Calculated properties

Compound  Space group  System  Method  Remark  Result
In₂MgPo₄  I4̄2m  (101) facet, 5.7 Å thin film  r²SCAN  -  conduction band minimum below the vacuum level 4.3 eV
CrRh₂Te₄  C2/m  (001) facet, 5.9 Å thin film  DFT-LDA  -  net spin moment 0.3 Bohr magnetons per atom
MoW  Amm2  (010) facet, 8.9 Å thin film  GGA-PBEsol  doubtful  D(E) averaged from about 0.2 eV below to about 0.2 eV above E_F 0.852 states/eV per atom
CoFeGa₂Hf₂Ir₂  P4̄m2  -  GGA-PBEsol  -  largest atomic spin magnetic moment 0.975 μ_B
Sb₄Sc₅Se  Immm  (010) facet, 8.6 Å thin film  r²SCAN  -  ⟨d_NN⟩ 2.832 Å; film thickness (nucleus to nucleus) 6.176 Å; minimum distance between any two atoms 2.677 Å
RuSe₈Ta₃  Cm  neutral Ta self-interstitial, 24-site supercell  r²SCAN  -  D(E) averaged from about 0.4 eV below to about 0.4 eV above E_F 0.382 states/eV per atom
sodium iodate  Pnma  (100) facet, 9.6 Å thin film  DFT-LDA  -  conduction band minimum below the vacuum level 3.5 eV
AuCoCu₄Sn₆  P3̄m1  (101̄0) facet, 10.6 Å thin film  GGA-PBEsol  doubtful  D(E) averaged from about 0.2 eV below to about 0.2 eV above E_F 0.555 states/eV per atom
strontium digermanide  R3̄m  (112̄0) facet, 8.2 Å thin film  optPBE-vdW  -  conduction band minimum below the vacuum level 3.4 eV
CMoN₂Nb₃  Immm  (100) facet, 10.9 Å thin film  HSE  -  vacuum work function 3.3 eV
PdSr₂Zn  R3m  -  SevenNet-0 (machine-learned potential)  without LO-TO splitting  top zone-centre optical mode 161 cm-1
Mg₅S₄Se₂Sr  C2  -  GLLB-SC  doubtful  electron effective mass 0.26 m_0
Au4GeBi2  P21/m  (010) surface, 9.2 Å film  GGA-PBEsol  -  ⟨d_NN⟩ 2.639 Å; film thickness (nucleus to nucleus) 8.037 Å; minimum distance between any two atoms 2.522 Å
Ge₂MnRhSr  -  (100) film, roughly 8 Å in thickness, outermost Mn sites occupied by Cu  HSE  -  theoretical bandgap energy 0.0 eV
AgCu2Al  Pmmn  (100) surface, 6.4 Å film  r²SCAN+rVV10  doubtful  D(E) averaged from about 0.2 eV below to about 0.2 eV above E_F 0.421 states/eV per atom
Fe3Co2Pt2Ni5  Pmm2  neutral Co-on-Pt antisite (next to 4 Co, 4 Fe, 2 Ni and 2 Pt), 48-atom cell, from the pure elements  MACE-MPA-0 (machine-learned potential)  -  formation enthalpy 0.4 eV
S₃Sc₂Y  P3̄m1  (112̄0) facet, 5.6 Å thin film  SOGGA  -  D(E) averaged from about 0.2 eV below to about 0.2 eV above E_F 0.599 states/eV per atom
S₂Sc₅Se₂Si  C2/m  -  r²SCAN  -  average distance from Se to its 6 nearest neighbors 2.733 Å; average distance from S to its 6 nearest neighbors 2.669 Å
InZr₅  P6̄2m  Hf incorporated on the Zr sublattice (next to 2 In and 10 Zr), 1 of 30 replaced  mBEEF  doubtful: it includes the strain energy of another functional's geometry  substitution energy 0.1 eV
ScAu4  C2/m  neutral Sc vacancy, 30-atom cell  r²SCAN  doubtful: the average over energy may be far from the value at the Fermi level itself, and can even change the other way  D(E) averaged from about 0.4 eV below to about 0.4 eV above E_F 0.330 states/eV per atom
AsMgPSn  Cc  -  GGA-PBEsol  -  theoretical bandgap energy 0.8 eV
Co4AsP3S4  Cm  -  r²SCAN  -  enthalpy of mixing ΔH_mix from the Pmn21 end members CoPS and CoAsS 7.134 meV atom⁻¹
NaLiBe2As2  P-3m1  (11-20) surface, 9.5 Å film  HSE  -  ionization energy 4.9 eV
CCr₃N  Cmcm  -  GGA-PBEsol  -  R at 589 nm 62.31 %; refractive index at a wavelength of 589 nm 2.766; k (589 nm) 3.895; refractive index at a wavelength of 193 nm 1.890; k (193 nm) 2.602